Within HSE06 on r2SCAN geometries, a Zn atom (bonded to 5 O; 3.31 Å from the defect) at an O vacancy (charge +2; the missing O was bonded to 1 In, 1 Ga and 1 Zn; nearest metals Zn at 2.0 Å, Ga at 2.3 Å, In at 2.5 Å, Ga at 3.1 Å and Ga at 3.3 Å) in a-InGaZnO4 (remark: such values missed their lab check; a learned potential made the glass) is found to have a ⁶⁷Zn quadrupole coupling constant (C_Q) of -22.2 MHz.